{"compound": "AlN", "system": "Al-site Ca, charge 0, spin 1/2, about Cs symmetry, nucleus: Al with 4 N at 1.88 to 1.90 Å, 3.27 Å from the atom with the most spin", "method": "DD-PBE0 on HSE06 geometries", "remark": "the isotropic part lacks core polarization", "a_iso(²⁷Al) [MHz]": 0.54, "²⁷Al dipolar hyperfine coupling b (A∥ = a_iso + 2b) [MHz]": 0.69}